Relaxed structures from a DFT study of the reaction F* + H* → HF(g) (recombinative desorption) at neighbouring atoms of two dimers in one row (Ge-F and Sn-H) on otherwise H-covered Ge(001)-2×1

They can include metastable forms and reference structures, such as a clean host or a free molecule. Learned potentials proposed many of the starting structures, and made any amorphous part.

A slab (FGe111H47Sn), relaxed in r2SCAN+rVV10 with the first 64 atoms held:
160
Lattice="16.001 0 0 0 16.001 0 0 0 25" pbc="T T F"
H 2 0.829 6
H 6 0.829 6
H 10.001 0.829 6
H 14.001 0.829 6
H 2 3.171 6
H 6 3.171 6
H 10.001 3.171 6
H 14.001 3.171 6
H 2 4.829 6
H 6 4.829 6
H 10.001 4.829 6
H 14.001 4.829 6
H 2 7.171 6
H 6 7.171 6
H 10.001 7.171 6
H 14.001 7.171 6
H 2 8.83 6
H 6 8.83 6
H 10.001 8.83 6
H 14.001 8.83 6
H 2 11.172 6
H 6 11.172 6
H 10.001 11.172 6
H 14.001 11.172 6
H 2 12.83 6
H 6 12.83 6
H 10.001 12.83 6
H 14.001 12.83 6
H 2 15.172 6
H 6 15.172 6
H 10.001 15.172 6
H 14.001 15.172 6
Ge 2 2 7
Ge 6 2 7
Ge 10.001 2 7
Ge 14.001 2 7
Ge 2 6 7
Ge 6 6 7
Ge 10.001 6 7
Ge 14.001 6 7
Ge 2 10.001 7
Ge 6 10.001 7
Ge 10.001 10.001 7
Ge 14.001 10.001 7
Ge 2 14.001 7
Ge 6 14.001 7
Ge 10.001 14.001 7
Ge 14.001 14.001 7
Ge 0 2 8.414
Ge 4 2 8.414
Ge 8.001 2 8.414
Ge 12.001 2 8.414
Ge 0 6 8.414
Ge 4 6 8.414
Ge 8.001 6 8.414
Ge 12.001 6 8.414
Ge 0 10.001 8.414
Ge 4 10.001 8.414
Ge 8.001 10.001 8.414
Ge 12.001 10.001 8.414
Ge 0 14.001 8.414
Ge 4 14.001 8.414
Ge 8.001 14.001 8.414
Ge 12.001 14.001 8.414
Ge 4.03 0.002 9.82
Ge 7.974 -0.001 9.825
Ge 12.031 -0.001 9.824
Ge 15.972 0.001 9.82
Ge 4.029 3.999 9.819
Ge 7.969 4.001 9.821
Ge 12.035 4.001 9.82
Ge 15.971 4 9.82
Ge 4.028 7.998 9.819
Ge 7.973 8.002 9.826
Ge 12.031 8.001 9.825
Ge 15.971 8 9.82
Ge 4.031 12.002 9.823
Ge 7.968 12.001 9.825
Ge 12.027 12 9.828
Ge 15.968 12.002 9.821
Ge 2 0.001 11.148
Ge 2 4 11.149
Ge 10.004 4.002 11.143
Ge 2 8 11.149
Ge 1.998 12.001 11.148
Ge 10.003 8.01 11.163
Ge 9.994 12 11.163
Ge 10.004 15.991 11.161
Ge 5.998 0.006 11.313
Ge 14.004 0.003 11.314
Ge 5.995 3.996 11.313
Ge 14.004 3.999 11.316
Ge 5.997 7.994 11.312
Ge 14.005 7.997 11.316
Ge 5.999 12.005 11.322
Ge 14.001 12.002 11.32
Ge 2.002 2 12.512
Ge 10.005 2.003 12.507
Ge 2.001 6 12.512
Ge 10.004 6 12.515
Ge 1.999 10 12.51
Ge 9.998 10.008 12.545
Ge 1.998 14.002 12.511
Ge 9.995 13.993 12.54
Ge 6 2.003 12.781
Ge 14.005 2.001 12.779
Ge 5.99 5.993 12.774
Ge 14.009 5.996 12.777
Ge 5.98 9.992 12.768
Ge 14.01 9.997 12.774
Ge 5.99 14.014 12.777
Ge 14.005 14.008 12.777
Ge 0.12 2.001 14.071
Ge 3.883 2 14.073
Ge 8.122 2.019 14.062
Ge 11.888 2.002 14.067
Ge 8.104 5.948 14.064
Ge 0.121 6 14.071
Ge 3.88 5.999 14.074
Ge 11.896 5.992 14.069
Ge 0.12 9.999 14.07
Ge 3.876 9.998 14.072
Ge 8.075 9.962 14.073
Ge 11.909 10.005 14.081
Ge 0.118 14.003 14.07
Ge 3.878 14.003 14.071
Ge 11.899 14.003 14.08
Ge 8.091 14.063 14.08
Ge 0.752 0.001 15.332
Ge 3.247 0.001 15.334
Ge 8.755 0.042 15.329
Ge 11.251 0.007 15.333
Ge 0.753 4 15.333
Ge 3.248 3.999 15.335
Ge 8.765 3.987 15.344
Ge 11.258 3.997 15.337
Ge 0.754 8 15.332
Ge 3.249 7.999 15.337
Ge 8.786 7.957 15.258
Ge 11.29 7.994 15.333
Ge 0.752 12.001 15.33
Ge 3.248 12.001 15.331
Ge 11.398 12.003 15.396
Sn 8.736 12.006 15.559
H 0.214 0.001 16.774
H 3.784 0 16.775
H 8.218 0.037 16.77
H 11.783 0.016 16.777
H 0.215 3.999 16.774
H 3.784 4.001 16.776
H 8.217 3.989 16.779
H 11.797 3.997 16.777
H 0.214 7.999 16.772
H 3.786 8.001 16.776
H 11.774 7.986 16.792
H 0.216 12 16.772
H 3.785 12.002 16.772
H 12.087 12.004 16.77
F 8.184 7.979 16.915
H 8.118 12.013 17.161

A slab (FGe111H49Sn), relaxed in r2SCAN+rVV10 with the first 64 atoms held:
162
Lattice="16.001 0 0 0 16.001 0 0 0 25" pbc="T T F"
H 2 0.829 6
H 6 0.829 6
H 10.001 0.829 6
H 14.001 0.829 6
H 2 3.171 6
H 6 3.171 6
H 10.001 3.171 6
H 14.001 3.171 6
H 2 4.829 6
H 6 4.829 6
H 10.001 4.829 6
H 14.001 4.829 6
H 2 7.171 6
H 6 7.171 6
H 10.001 7.171 6
H 14.001 7.171 6
H 2 8.83 6
H 6 8.83 6
H 10.001 8.83 6
H 14.001 8.83 6
H 2 11.172 6
H 6 11.172 6
H 10.001 11.172 6
H 14.001 11.172 6
H 2 12.83 6
H 6 12.83 6
H 10.001 12.83 6
H 14.001 12.83 6
H 2 15.172 6
H 6 15.172 6
H 10.001 15.172 6
H 14.001 15.172 6
Ge 2 2 7
Ge 6 2 7
Ge 10.001 2 7
Ge 14.001 2 7
Ge 2 6 7
Ge 6 6 7
Ge 10.001 6 7
Ge 14.001 6 7
Ge 2 10.001 7
Ge 6 10.001 7
Ge 10.001 10.001 7
Ge 14.001 10.001 7
Ge 2 14.001 7
Ge 6 14.001 7
Ge 10.001 14.001 7
Ge 14.001 14.001 7
Ge 0 2 8.414
Ge 4 2 8.414
Ge 8.001 2 8.414
Ge 12.001 2 8.414
Ge 0 6 8.414
Ge 4 6 8.414
Ge 8.001 6 8.414
Ge 12.001 6 8.414
Ge 0 10.001 8.414
Ge 4 10.001 8.414
Ge 8.001 10.001 8.414
Ge 12.001 10.001 8.414
Ge 0 14.001 8.414
Ge 4 14.001 8.414
Ge 8.001 14.001 8.414
Ge 12.001 14.001 8.414
Ge 4.028 0.002 9.818
Ge 7.973 -0.001 9.824
Ge 12.03 -0.001 9.823
Ge 15.971 0.002 9.819
Ge 4.031 4 9.821
Ge 7.97 4 9.821
Ge 12.036 4 9.819
Ge 15.971 4.001 9.822
Ge 4.029 7.998 9.818
Ge 7.974 8.002 9.825
Ge 12.032 8.001 9.823
Ge 15.971 7.999 9.82
Ge 4.033 12.001 9.825
Ge 7.97 12.001 9.826
Ge 12.025 12.001 9.83
Ge 15.966 12 9.823
Ge 1.999 0.001 11.148
Ge 2.001 4.001 11.148
Ge 10.006 4.002 11.141
Ge 2 7.999 11.147
Ge 1.998 12 11.148
Ge 10.005 8.008 11.158
Ge 9.993 11.998 11.167
Ge 10.003 15.992 11.159
Ge 5.995 0.009 11.31
Ge 14.004 0.005 11.313
Ge 5.999 4.001 11.316
Ge 14.003 4.002 11.318
Ge 5.996 7.993 11.311
Ge 14.004 7.997 11.315
Ge 6.004 11.999 11.327
Ge 13.998 11.999 11.324
Ge 2.001 2.001 12.511
Ge 10.006 2.004 12.505
Ge 2.001 6 12.511
Ge 10.007 5.998 12.507
Ge 1.997 10 12.51
Ge 9.999 10.001 12.542
Ge 1.996 14.002 12.509
Ge 9.996 13.995 12.54
Ge 5.999 2.004 12.78
Ge 14.004 2.002 12.778
Ge 6.001 5.997 12.779
Ge 14.001 6 12.781
Ge 5.988 9.985 12.775
Ge 14.002 9.99 12.779
Ge 5.982 14.017 12.771
Ge 14.004 14.011 12.773
Ge 0.119 2.002 14.069
Ge 3.882 2.001 14.071
Ge 8.122 2.029 14.06
Ge 11.886 2.006 14.066
Ge 0.118 6 14.069
Ge 3.884 6 14.07
Ge 8.123 5.984 14.059
Ge 11.884 6.005 14.072
Ge 8.089 9.914 14.076
Ge 0.117 9.998 14.069
Ge 3.877 9.997 14.07
Ge 11.898 9.989 14.089
Ge 0.116 14.003 14.069
Ge 3.875 14.004 14.07
Ge 11.901 14.005 14.078
Ge 8.081 14.093 14.073
Ge 0.75 0.002 15.331
Ge 3.245 0.003 15.333
Ge 11.255 0.01 15.332
Ge 8.76 0.058 15.334
Ge 0.752 4.001 15.331
Ge 3.248 4.001 15.332
Ge 8.759 4.006 15.328
Ge 11.253 4.004 15.33
Ge 8.755 7.947 15.347
Ge 0.751 7.999 15.332
Ge 3.246 7.998 15.333
Ge 0.749 12 15.328
Ge 3.246 12 15.327
Ge 11.248 7.992 15.355
Ge 11.409 12.002 15.386
Sn 8.747 12.007 15.489
H 0.213 0.001 16.773
H 3.782 0 16.774
H 8.218 0.043 16.773
H 11.784 0.017 16.777
H 0.216 4 16.773
H 3.783 4.001 16.774
H 8.215 4.003 16.767
H 11.789 4 16.772
H 8.19 7.941 16.774
H 0.214 7.998 16.774
H 3.784 8.001 16.774
H 11.789 7.975 16.791
H 0.217 12.001 16.771
H 3.782 12.002 16.77
H 12.059 12.011 16.778
H 8.19 11.965 17.143
H 9.189 10.709 17.934
F 9.798 10.012 18.044

A slab (FGe111H47Sn), relaxed in r2SCAN+rVV10 with the first 64 atoms held:
160
Lattice="16.001 0 0 0 16.001 0 0 0 25" pbc="T T F"
H 2 0.829 6
H 6 0.829 6
H 10.001 0.829 6
H 14.001 0.829 6
H 2 3.171 6
H 6 3.171 6
H 10.001 3.171 6
H 14.001 3.171 6
H 2 4.829 6
H 6 4.829 6
H 10.001 4.829 6
H 14.001 4.829 6
H 2 7.171 6
H 6 7.171 6
H 10.001 7.171 6
H 14.001 7.171 6
H 2 8.83 6
H 6 8.83 6
H 10.001 8.83 6
H 14.001 8.83 6
H 2 11.172 6
H 6 11.172 6
H 10.001 11.172 6
H 14.001 11.172 6
H 2 12.83 6
H 6 12.83 6
H 10.001 12.83 6
H 14.001 12.83 6
H 2 15.172 6
H 6 15.172 6
H 10.001 15.172 6
H 14.001 15.172 6
Ge 2 2 7
Ge 6 2 7
Ge 10.001 2 7
Ge 14.001 2 7
Ge 2 6 7
Ge 6 6 7
Ge 10.001 6 7
Ge 14.001 6 7
Ge 2 10.001 7
Ge 6 10.001 7
Ge 10.001 10.001 7
Ge 14.001 10.001 7
Ge 2 14.001 7
Ge 6 14.001 7
Ge 10.001 14.001 7
Ge 14.001 14.001 7
Ge 0 2 8.414
Ge 4 2 8.414
Ge 8.001 2 8.414
Ge 12.001 2 8.414
Ge 0 6 8.414
Ge 4 6 8.414
Ge 8.001 6 8.414
Ge 12.001 6 8.414
Ge 0 10.001 8.414
Ge 4 10.001 8.414
Ge 8.001 10.001 8.414
Ge 12.001 10.001 8.414
Ge 0 14.001 8.414
Ge 4 14.001 8.414
Ge 8.001 14.001 8.414
Ge 12.001 14.001 8.414
Ge 4.036 -0.001 9.825
Ge 7.975 -0.002 9.83
Ge 15.97 0.001 9.821
Ge 4.022 3.999 9.816
Ge 7.961 4.002 9.82
Ge 12.031 4.005 9.826
Ge 15.969 4 9.819
Ge 4.028 7.998 9.817
Ge 7.974 8.002 9.824
Ge 12.042 7.999 9.821
Ge 15.974 8 9.819
Ge 4.03 12.004 9.819
Ge 7.964 12.001 9.825
Ge 12.032 12 9.827
Ge 15.969 12.002 9.821
Ge 12.024 15.998 9.831
Ge 1.996 3.997 11.149
Ge 9.989 3.993 11.15
Ge 2.002 8.002 11.149
Ge 2 12.003 11.145
Ge 2.001 15.999 11.146
Ge 10.011 8.019 11.15
Ge 9.995 12.019 11.154
Ge 9.997 15.974 11.177
Ge 5.988 3.984 11.308
Ge 14.004 3.995 11.319
Ge 5.998 8.002 11.307
Ge 14.01 8.003 11.318
Ge 5.991 12.017 11.318
Ge 14.005 12.008 11.32
Ge 6.006 15.991 11.326
Ge 14.002 15.998 11.317
Ge 2 1.997 12.511
Ge 10.001 1.995 12.514
Ge 1.998 6 12.508
Ge 10.017 6.015 12.514
Ge 2.007 10.004 12.509
Ge 10.039 10.017 12.526
Ge 2.002 14.001 12.511
Ge 9.982 13.978 12.573
Ge 5.999 1.996 12.782
Ge 14.003 1.996 12.78
Ge 5.965 5.99 12.752
Ge 14.019 5.998 12.772
Ge 5.991 10.002 12.751
Ge 14.018 10.005 12.774
Ge 6.027 14.004 12.808
Ge 13.993 14.006 12.787
Ge 8.091 10.169 14.041
Ge 0.119 1.996 14.071
Ge 3.882 1.996 14.071
Ge 8.119 1.991 14.069
Ge 11.887 1.986 14.069
Ge 8.065 5.916 14.061
Ge 0.125 6.001 14.075
Ge 3.873 5.997 14.073
Ge 11.911 5.985 14.071
Ge 0.128 10.004 14.067
Ge 3.891 10.006 14.065
Ge 11.926 10.071 14.09
Ge 0.117 14 14.067
Ge 3.89 14.002 14.062
Ge 11.891 13.973 14.098
Ge 8.112 13.928 14.16
Ge 8.841 8.047 14.908
Ge 0.752 3.997 15.332
Ge 3.247 3.995 15.333
Ge 8.781 3.967 15.347
Ge 11.272 3.99 15.335
Ge 0.761 8.005 15.329
Ge 3.258 8.006 15.327
Ge 11.315 8.023 15.281
Ge 0.759 12.003 15.33
Ge 3.255 12.005 15.327
Ge 0.754 15.997 15.331
Ge 3.248 15.995 15.331
Ge 8.74 15.992 15.321
Ge 11.241 15.991 15.33
Ge 11.297 12.013 15.444
Sn 8.599 11.994 15.979
H 12.167 11.995 16.72
H 0.217 -0.001 16.773
H 3.785 0 16.772
H 8.232 0.046 16.774
H 11.776 0.021 16.773
H 0.216 3.999 16.774
H 3.785 4.003 16.774
H 8.221 4.014 16.778
H 11.796 4.005 16.781
H 0.228 8.004 16.772
H 3.799 8.002 16.767
H 11.604 7.997 16.79
H 0.223 11.997 16.772
H 3.793 12 16.769
H 8.087 9.661 17.181
F 8.137 8.722 17.274
